Q: What does HSE06 ΔSCF on r2SCAN geometries give for the W_Si defect in 4H-SiC (4H polytype, charge +2, on the Si site with 4 C at 1.88 to 1.89 Å, atom: W with 4 C at 1.96 Å, part of the defect) (remark: such values missed their lab check, which had only other elements)?
A: The ΔEB(W 4f) relative to W_i (q = 0) is 4.74 eV.

Q: What does rev-vdW-DF2//r2SCAN+rVV10 give for the reaction Hf(MeCp)2Me(OMe) → C14H19HfO* + H* (by C-H scission; Hf(MeCp)2Me(OMe) = methoxo(methyl)bis(methylcyclopentadienyl)hafnium) at a full inhibitor layer of trimethoxy(propyl)silane (bound by Si(nPr)(OMe)3 → SiC6H15O3* + ½ H2; 1.9 per nm²) on bare (0001) face of ruthenium (1.57 nm² cell) (remark: not checked against measurements; a product has no bond to the surface, and might desorb)?
A: The reaction energy from the separated reactants to the adsorbed products is 0.66 eV.

Task: estimate the PBE0-D3(BJ)//ωB97X-D3(BJ) result for the NbI5···SiF2 reactant complex on the gas-phase insertion pathway to Nb(SiF2I)I4 (singlet) (remark: not checked against measurements).
Answer: H(298 K) − ΣH(free reactants, 298 K) -35.2 kJ/mol

Task: estimate the r2SCAN + one-dimensional multiphonon theory with HSE06 coupling result for the Te_O defect in monoclinic HfO2 (on the O site with 3 Hf neighbours at a mean 2.08 Å, net spin 1 μB at charge +1 and 0 μB at charge 0) (remark: it has rearranged away from the named sites; one charge is never the lowest (negative U); other routes probably dominate; depends on where the coupling is taken; such values missed their lab check badly, and real capture can be far faster).
Answer: direct multiphonon-emission cross section for conduction-band electron capture at 300 K, q = +1 5.4e-20 cm²

Task: estimate the r2SCAN on r2SCAN+rVV10 geometries result for an O atom (in C8H11O2Si; bonded to C and Si; accepting an H bond from O; one of 2 alike) of the adsorbed product of the step O-H* + SiPh(OMe)3 → O-SiPh(OMe)2* + MeOH on α-cristobalite SiO2(101) with 4.9 single silanols per nm² (coverage 0.61 per nm²) (remark: the product may have lower forms).
Answer: Bader charge on O in the ground state -1.39 e, O Bader charge (core-hole state, incl. hole charge) -0.79 e, adsorbate Bader electron gain in the core-hole state (overstates charge transfer) 0.10 and range of initial-state O 1s core-level shifts among like atoms (max − min) 0.10 eV

Q: What does HSE06 on r2SCAN geometries give for an In atom (bonded to 6 O at 2.08 to 2.32 Å) in amorphous mixed oxide of indium, gallium and zinc in the atomic proportions 3:1:1 (defect-free, quenched sample 4) (remark: such values missed their lab check, which had only other elements; a learned potential made the glass)?
A: The ¹¹⁵In NQCC (C_Q) is 189 MHz.

Q: What does r2SCAN+rVV10 + harmonic transition-state theory on rescaled r2SCAN geometries and vibrations give for migration of the fluorine interstitial in RuSi [Pm-3m, #221] (remark: not checked against measurements; most of the impurity would be trapped at vacancies, so a measured diffusivity would be lower)?
A: The common logarithm of the diffusion constant in m² s⁻¹ at 100 °C is -16.5, the common logarithm of the diffusion constant in m² s⁻¹ at 400 °C is -12.1, the common logarithm of the diffusion constant in m² s⁻¹ at 800 °C is -10.1, the diffusion Ea (local Arrhenius slope, 400 °C) is 0.73 eV and the log₁₀[D₀/(m² s⁻¹)] at 400 °C is -6.7.

Task: estimate the PBEsol result for Sr:ZrO2 in the antipolar Pbca phase, 3.12 cation% Sr, with compensating V_O on 1.56% of O sites (clamped to the polar phase's (001) plane at -2% biaxial strain, in its own lowest orientation, one quasi-random Zr31SrO63 cell) (remark: not checked against measurements).
Answer: pseudocubic short-axis length 4.954 angstrom, second-longest pseudocubic lattice parameter 5.161 angstrom and longest edge of the pseudocubic cell 5.270 angstrom

Task: estimate the ωB97M-V/SMD//B3LYP-D4 result for the wet-etch reaction in which aqueous HF2⁻ breaks the Si-Si bond of silicon modeled as a Si(SiH3)F2-SiH3 cluster (3 further explicit waters, etchant at 1 mol/L, associative path) (remark: this method missed its lab check; the vibrations don't confirm a saddle).
Answer: electronic energy of the first transition state (Si-F bond formation) relative to the separated reactants -47.4 kJ/mol

Q: What does r2SCAN+rVV10 give for Ca/O co-substituted wurtzite AlN (8.33% of cation sites Ca, 8.33% of anion sites O) (stress-free, one quasi-random Al44Ca4N44O4 cell)?
A: The ECN of Al is 4.0, the average bond length of Al is 1.890 angstrom, the ECN of Ca is 4.1, the average bond length of Ca is 2.226 angstrom, the ECN of N is 3.8 and the average bond length of N is 1.896 angstrom.

Task: estimate the HSE06 result for interstitial Si in zinc-blende GaP [F-43m] (charge +2) (remark: from a small supercell, whose images affect the defect strongly).
Answer: distance between Si and its 4 nearest P neighbours 2.36 angstrom, k_stretch(Si–P) for the 4 nearest P atoms 3.7 eV/Å², distance between Si and its 6 nearest Ga neighbours 2.88 angstrom and k_stretch(Si–Ga) for the 6 nearest Ga atoms 2.8 eV/Å²

Q: What does ωB97M-V//ωB97X-D3(BJ) give for cleavage of free RuOBr3⁺ into RuBr3 and O with the charge retained on the O fragment (remark: not checked against measurements)?
A: The E_diss at 0 K is 8.23 eV.

Task: estimate the HSE06 ΔSCF on r2SCAN+rVV10 geometries result for a surface Si atom (bonded to 3 Si, and to O of the adsorbate; 0.4 Å below the adsorbate-free surface's top heavy atom) beside reacted AlMe2(OiPr) (split into C4H10AlO (on Si) and CH3 (on Si)) on clean Si(100)-p(2×2) surface with asymmetric dimers (coverage 0.85 per nm²) (remark: its lab check passed, but had no case like this; other products may be lower).
Answer: Si 2p3/2 XPS binding energy referred to the vacuum level of the surface before adsorption and calibrated to a single measured peak 105.29 eV and Si 2p3/2 CLS relative to the substrate component 1.00 eV

Task: estimate the PBE0-D3(BJ) on r2SCAN+rVV10 geometries result for one H2 molecule in methyl-terminated OSG (SiCOH) with Me/Si ≈ 0.33 (Si30C10O55H30 cell) (at one cell's bottleneck, centred 2.01 Å from the nearest atom of the undisturbed glass, closest contact H to H 2.19 Å) (remark: not checked against measurements; the glass is a bond-switching model).
Answer: gas permeation barrier, taken as the maximum insertion energy along the easiest path through the glass with respect to the free gas -0.01 eV and diffusion barrier (highest point on the lowest-barrier path through the glass, relative to the lowest-energy site) 0.12 eV

Task: estimate the a mean-field microkinetic model on r2SCAN+rVV10//rev-vdW-DF2 (worse than guessing on published processes) result for thermal ALD of Mo on Mo(110) from MoH2Cp2, then CH3CH2OH (doses: 10 Pa for 2 s then 100 Pa for 10 s, with 5 s purges) (remark: this model missed its lab check; the model has no sink for the precursor's carbon, so any that stays limits growth; no growth of Mo, with solid C favoured; that may be false, as this functional puts deposition too far uphill).
Answer: net Mo growth per cycle at 100 °C 0.00 atoms/nm², net Mo growth per cycle at 200 °C 0.00 atoms/nm², net Mo growth per cycle at 300 °C 0.00 atoms/nm² and net Mo growth per cycle at 400 °C 0.00 atoms/nm²

Task: estimate the ωB97M-V/C-PCM//B3LYP-D4 result for Si–Si oxidation in Si(SiH3)(OH)2–SiH3 (Si cluster model) by CH3COOOH(aq) (3 further explicit waters, etchant at 1 mol/L, multistep oxidation) (remark: this method missed its lab check).
Answer: ΔGRC relative to isolated reactants (T = 25 °C) 15.1 kJ/mol, Gibbs energy change at 25 °C on going from the separated reactants to transition state 1 (Si-O formation accompanied by 3 H transfers) 86.0 kJ/mol, Gibbs free energy of the intermediate (adduct) relative to the separated reactants at 25 °C 46.7 kJ/mol, Gibbs energy of the second transition state relative to the separated reactants (2 Si-O bonds form, Si-Si breaks and O-O breaks, 25 °C) 78.1 kJ/mol and Gibbs energy ΔG of the post-reactive complex relative to the reactants at infinite separation (25 °C) -534.4 kJ/mol